initially bare amorphous HfO2, with O replaced by 2 Br at 2.5 per nm², recoil ejection of Hf from the surface, Hf launched straight out along the surface normal, 3×Hf-O + 4×Hf-Br bonds, 1.62 Å under the highest atom, A = 1.19 nm², T = 0 K by RPBE on r2SCAN geometries (remark: not checked against measurements; a learned potential made the glass) => E_removal (neutral Hf to infinite separation, unrelaxed) 19.17 eV
initially bare cubic TaN(100), then modified (N replaced by 3 Cl: 2.6 per nm²), recoil ejection of Cl from the surface, kick along the outward normal to the Cl atom, which has 1 Cl-Ta bond to the surface and is outermost, 0.77 nm² cell at 0 K by DFT (r2SCAN) (remark: not checked against measurements; r2SCAN probably overstates the slab's magnetism) => E_removal (neutral Cl to infinite separation, unrelaxed) 4.39 eV
H/Si(100)-(2×1) (1 H per dimer atom, then H → I at 1.7 nm⁻²), recoil ejection of I from the surface, PKA: outermost I with 1 I–Si bond to the surface, direction: outward normal, cell: 1.18 nm², temperature: 0 K by DFT (r2SCAN) (remark: this method missed its lab check on differences between elements' cohesive energies) => E_removal (neutral I to infinite separation, unrelaxed) 3.07 eV
initially bare TiN(100), with N replaced by O at 11.2 per nm², recoil ejection of TiO from the surface, whole-group outward normal kick of TiO (shared ligands counted), surface bonds 4 Ti-O + 3 O-Ti, Ti depth 0.88 Å below the highest atom, 0.71 nm² cell at 0 K by r2SCAN+rVV10 on r2SCAN geometries (remark: not checked against measurements) => energy required to fully detach neutral TiO without re-optimisation of either fragment 9.32 eV
HF-modified (0.7 nm⁻²) reconstructed a-SiO2 surface with free OH, recoil ejection of F from the surface, PKA: outermost F with 1 F–Si bond to the surface, direction: outward normal, cell: 1.45 nm², temperature: 0 K by RPBE on r2SCAN geometries (remark: not checked against measurements; a learned potential made the glass) => E_removal (neutral F to infinite separation, unrelaxed) 6.75 eV
initially bare Al(111), then modified (added Cl: 3.6 per nm²), recoil ejection of AlCl from the surface, kick along the outward normal to the group fragment of 1 Al and 1 Cl as a whole, which has 2 Al-Al and 2 Al-Cl bonds to the surface and whose Al lies 1.65 Å below the highest atom, 0.83 nm² cell at 0 K by RPBE on r2SCAN geometries (remark: the same calculation in r2SCAN missed its lab check on differences between elements' cohesive energies) => frozen-atom removal energy (to take neutral fragment of 1 Al and 1 Cl far away with every atom frozen) 2.18 eV
monolayer of MoS2, then modified (S replaced by 2 O: 5.7 per nm²), recoil ejection of SO2 from the surface, kick along the outward normal to the group SO2 as a whole, which has 2 S-O bonds to the surface and whose S lies 0.71 Å below the highest atom, 1.40 nm² cell at 0 K by PBEsol on r2SCAN geometries (remark: not checked against measurements) => energy required to fully detach neutral SO2 without re-optimisation of either fragment 4.01 eV
clean (0001) face of α-Al2O3, recoil ejection of Al from the surface, θ = 50° from the outward normal, φ random over open azimuths, highest atom Al with 3 Al-O surface bonds, 1.37 nm² cell, T = 0 K by HSE06 on r2SCAN geometries (remark: not checked against measurements) => E_removal (neutral Al to infinite separation, unrelaxed) 14.15 eV